DFT results

Crystal  Symmetry  System  Theory  Calculated smallest direct gap [eV]
BeMg₂Zn₂Te₅  R3m, #160  +2.4% uniaxial deformation along [11̄00], cell otherwise fixed  hybrid DFT (HSE06)  2.503